DFT results

At the r2SCAN meta-GGA level, NiRhVS4 [Imma] shows a S 3p orbital occupancy per atom of 4.6 and a normalized first moment of the occupied S 3p projected density of states about EF of -3.95 eV. According to r2SCAN meta-GGA, Pd₂Ni₂Ti₂HfAs₄ [Pm, monoclinic] has a Pd 4d orbital occupancy per atom of 9.2, a normalized first moment of the occupied Pd 4d projected density of states about EF of -3.78 eV, an As 4s orbital occupancy per atom of 1.6, a normalized first moment of the occupied As 4s projected density of states about EF of -12.22 eV, an As 4p orbital occupancy per atom of 3.8 and a normalized first moment of the occupied As 4p projected density of states about EF of -4.39 eV. According to r2SCAN meta-GGA, Na3In(PO4)2 [C2/m] has an In 5s orbital occupancy per atom of 0.5, a mean energy of the filled indium 5s states measured from the valence band edge of -6.35 eV, an In 5p orbital occupancy per atom of 0.8, a mean energy of the filled indium 5p states measured from the valence band edge of -4.86 eV, a P 3p orbital occupancy per atom of 1.1 and a mean energy of the filled phosphorus 3p states measured from the valence band edge of -4.92 eV. According to r2SCAN meta-GGA, HgPtO2 [R-3m] has a Hg 5d orbital occupancy per atom of 10, a normalized first moment of the occupied Hg 5d projected density of states about EF of -6.68 eV, a Pt 5d orbital occupancy per atom of 7.7, a normalized first moment of the occupied Pt 5d projected density of states about EF of -5.39 eV, an O 2p orbital occupancy per atom of 4.8 and a normalized first moment of the occupied O 2p projected density of states about EF of -6.21 eV. According to r2SCAN meta-GGA, ZrTi3V8 [Cm] has a Zr 4d orbital occupancy per atom of 3.3, a normalized first moment of the occupied Zr 4d projected density of states about EF of -1.33 eV, a Ti 3d orbital occupancy per atom of 2.8, a normalized first moment of the occupied Ti 3d projected density of states about EF of -0.97 eV, a V 3d orbital occupancy per atom of 4.0 and a normalized first moment of the occupied V 3d projected density of states about EF of -1.23 eV. At the r2SCAN meta-GGA level, In₅Ag₄La₂ [Immm, orthorhombic] shows an In 5s orbital occupancy per atom of 1.2, a normalized first moment of the occupied In 5s projected density of states about EF of -5.71 eV, an In 5p orbital occupancy per atom of 2.3 and a normalized first moment of the occupied In 5p projected density of states about EF of -2.73 eV. At the r2SCAN+rVV10 level, KRbGeS₃ [C2/m, monoclinic] shows a Rb 4p orbital occupancy per atom of 6.0, a mean energy of the filled rubidium 4p states measured from the valence band edge of -9.82 eV, a K 3p orbital occupancy per atom of 6.0, a mean energy of the filled potassium 3p states measured from the valence band edge of -12.63 eV, a Ge 4s orbital occupancy per atom of 1.2 and a mean energy of the filled germanium 4s states measured from the valence band edge of -9.53 eV. According to r2SCAN meta-GGA, Pt₁₄RhSb [Cmmm, orthorhombic] has a Sb 5p orbital occupancy per atom of 3.1 and a normalized first moment of the occupied Sb 5p projected density of states about EF of -5.60 eV. At the r2SCAN meta-GGA level, Ti2CoP [P21/m] shows a Ti 3d orbital occupancy per atom of 3.0, a normalized first moment of the occupied Ti 3d projected density of states about EF of -1.91 eV, a Co 3d orbital occupancy per atom of 7.9, a normalized first moment of the occupied Co 3d projected density of states about EF of -2.03 eV, a P 3p orbital occupancy per atom of 3.9 and a normalized first moment of the occupied P 3p projected density of states about EF of -4.54 eV. According to r2SCAN meta-GGA, CuSr₂O₂Cl [R3̄m, rhombohedral] has a Cu 3d orbital occupancy per atom of 9.5, a mean energy of the filled copper 3d states measured from the valence band edge of -1.19 eV, an O 2p orbital occupancy per atom of 5.3, a mean energy of the filled oxygen 2p states measured from the valence band edge of -2.64 eV, a Cl 3p orbital occupancy per atom of 5.8 and a mean energy of the filled chlorine 3p states measured from the valence band edge of -4.15 eV. At the r2SCAN+rVV10 level, SrS3 [Aea2] shows a S 3p orbital occupancy per atom of 4.6 and a mean energy of the filled sulfur 3p states measured from the valence band edge of -3.82 eV. At the r2SCAN meta-GGA level, α-SrGeP₂O₈ shows a Ge 4s orbital occupancy per atom of 0.6, a mean energy of the filled germanium 4s states measured from the valence band edge of -9.64 eV, a Ge 4p orbital occupancy per atom of 1.0, a mean energy of the filled germanium 4p states measured from the valence band edge of -6.60 eV, a P 3p orbital occupancy per atom of 1.1 and a mean energy of the filled phosphorus 3p states measured from the valence band edge of -5.14 eV. According to r2SCAN+rVV10, SnAgRb₂Br₅ [Cmc2₁, orthorhombic] has a Sn 5p orbital occupancy per atom of 1.4, a Br 4p orbital occupancy per atom of 5.6 and a mean energy of the filled bromine 4p states measured from the valence band edge of -2.11 eV. According to r2SCAN meta-GGA, Zn₆ZrHf [P6̄m2, hexagonal] has a Hf 5d orbital occupancy per atom of 4.1, a normalized first moment of the occupied Hf 5d projected density of states about EF of -2.12 eV, a Zr 4d orbital occupancy per atom of 4.0, a normalized first moment of the occupied Zr 4d projected density of states about EF of -1.98 eV, a Zn 3d orbital occupancy per atom of 9.9 and a normalized first moment of the occupied Zn 3d projected density of states about EF of -7.54 eV. According to r2SCAN+U, Cu₃B₂P₃O₁₅H₃ [Cc, monoclinic] has a Cu 3d orbital occupancy per atom of 9.2, a mean energy of the filled copper 3d states measured from the valence band edge of -3.33 eV, a H 1s orbital occupancy per atom of 0.4, a mean energy of the filled hydrogen 1s states measured from the valence band edge of -7.26 eV, a B 2p orbital occupancy per atom of 1.1 and a mean energy of the filled boron 2p states measured from the valence band edge of -6.94 eV. At the r2SCAN+rVV10 level, Cs4ZnSb2 [R-3m] shows a Cs 5p orbital occupancy per atom of 6.0, a mean energy of the filled cesium 5p states measured from the valence band edge of -9.54 eV, a Zn 3d orbital occupancy per atom of 10, a mean energy of the filled zinc 3d states measured from the valence band edge of -6.85 eV, a Sb 5s orbital occupancy per atom of 1.8 and a mean energy of the filled antimony 5s states measured from the valence band edge of -7.82 eV. According to r2SCAN meta-GGA, Zn₄ZrSc₃ [P4/mmm, tetragonal] has a Sc 3d orbital occupancy per atom of 2.1, a normalized first moment of the occupied Sc 3d projected density of states about EF of -1.57 eV, a Zr 4d orbital occupancy per atom of 3.6, a normalized first moment of the occupied Zr 4d projected density of states about EF of -1.58 eV, a Zn 3d orbital occupancy per atom of 9.9 and a normalized first moment of the occupied Zn 3d projected density of states about EF of -7.22 eV. At the r2SCAN meta-GGA level, ZrAuZn [P-6m2] shows a Zr 4d orbital occupancy per atom of 3.4, a normalized first moment of the occupied Zr 4d projected density of states about EF of -2.16 eV, an Au 5d orbital occupancy per atom of 9.6, a normalized first moment of the occupied Au 5d projected density of states about EF of -5.25 eV, a Zn 3d orbital occupancy per atom of 9.9 and a normalized first moment of the occupied Zn 3d projected density of states about EF of -7.53 eV. At the r2SCAN meta-GGA level, NiZr₃Sc₃Te₂ [P6̄2m, hexagonal] shows a Sc 3d orbital occupancy per atom of 2.0, a normalized first moment of the occupied Sc 3d projected density of states about EF of -1.51 eV, a Zr 4d orbital occupancy per atom of 3.2, a normalized first moment of the occupied Zr 4d projected density of states about EF of -1.61 eV, a Ni 3d orbital occupancy per atom of 8.7 and a normalized first moment of the occupied Ni 3d projected density of states about EF of -2.63 eV. At the r2SCAN meta-GGA level, BiLaO₃ [Pnma, orthorhombic] shows a Bi 6p orbital occupancy per atom of 1.4, a mean energy of the filled bismuth 6p states measured from the valence band edge of -3.47 eV, an O 2p orbital occupancy per atom of 4.9 and a mean energy of the filled oxygen 2p states measured from the valence band edge of -2.33 eV. At the r2SCAN+U level, double perovskite IrNiSr₂O₆ [P2₁/c, monoclinic] shows a Ni 3d orbital occupancy per atom of 8.1, a mean energy of the filled nickel 3d states measured from the valence band edge of -3.21 eV, an Ir 5d orbital occupancy per atom of 6.0, a mean energy of the filled iridium 5d states measured from the valence band edge of -5.07 eV, an O 2p orbital occupancy per atom of 5.1 and a mean energy of the filled oxygen 2p states measured from the valence band edge of -2.82 eV. According to r2SCAN meta-GGA, PbSbO₂Cl [Cmcm, orthorhombic] has a Sb 5p orbital occupancy per atom of 1.5, a mean energy of the filled antimony 5p states measured from the valence band edge of -3.68 eV, an O 2p orbital occupancy per atom of 5.0, a mean energy of the filled oxygen 2p states measured from the valence band edge of -3.43 eV, a Cl 3p orbital occupancy per atom of 5.5 and a mean energy of the filled chlorine 3p states measured from the valence band edge of -2.27 eV. At the r2SCAN meta-GGA level, Ni₂La₃ [R3̄c, rhombohedral] shows a La 5d orbital occupancy per atom of 2.3, a normalized first moment of the occupied La 5d projected density of states about EF of -1.67 eV, a La 4f orbital occupancy per atom of 0.2, a normalized first moment of the occupied La 4f projected density of states about EF of -1.51 eV, a Ni 3d orbital occupancy per atom of 8.8 and a normalized first moment of the occupied Ni 3d projected density of states about EF of -2.10 eV. At the r2SCAN meta-GGA level, Zr2PdCu3In2 [P-4m2] shows a Zr 4d orbital occupancy per atom of 3.2, a normalized first moment of the occupied Zr 4d projected density of states about EF of -2.59 eV, a Pd 4d orbital occupancy per atom of 9.2, a normalized first moment of the occupied Pd 4d projected density of states about EF of -3.74 eV, a Cu 3d orbital occupancy per atom of 9.7 and a normalized first moment of the occupied Cu 3d projected density of states about EF of -3.53 eV.